Simulation summary

Within r2SCAN+rVV10, wurtzite GaN co-doped with Ca (16.7% of cation sites) and Zr (16.7% of cation sites) (film orientation (0001), -2% biaxial strain, Ga32Ca8Zr8N48 simulation cell, one quasi-random structure) is found to have an effective coordination number of Ga of 3.9, a mean bond length of Ga of 1.950 Å, an effective coordination number of Ca of 4.0, a mean bond length of Ca of 2.272 Å, an effective coordination number of Zr of 3.9 and a mean bond length of Zr of 2.059 Å.